{"compound": "Lu₂RuC₂", "space_group": "Pnma", "method": "r²SCAN", "density of C p states at the Fermi level [per eV per atom of any kind]": 0.154}
{"compound": "LuAl", "space_group": "Cmcm", "method": "GGA-PBE", "energy of formation [eV/atom]": -0.37}